DFT results

[r²SCAN-D4//ωB97X-D3(BJ)] gaseous Mo(PH3), name: (phosphine)molybdenum (remark: the quintet is spin-contaminated, so the true gap may differ much; a species has a lower, rearranged form): ΔE_elec (quintet minus septet) = 0.84 eV
[r²SCAN-D4//ωB97X-D3(BJ)] gaseous MnMe, name: methylmanganese (remark: the quintet is spin-contaminated, so the true gap may differ much; a ground state's spin is unsure): ΔE_elec (quintet minus septet) = 0.16 eV
[B2GP-PLYP-D3(BJ)//ωB97X-D3(BJ)] gaseous MnCl, name: manganese monochloride (remark: the quintet is spin-contaminated, so the true gap may differ much): ΔE_elec (quintet minus septet) = 0.51 eV
[r²SCAN-D4//ωB97X-D3(BJ)] gaseous MnF, name: manganese monofluoride (remark: the quintet is spin-contaminated, so the true gap may differ much): ΔE_elec (quintet minus septet) = 0.83 eV
[r²SCAN-D4//ωB97X-D3(BJ)] gaseous Mo(PMe3), name: (trimethylphosphine)molybdenum (remark: a ground state's spin is unsure): ΔE_elec (quintet minus septet) = 0.56 eV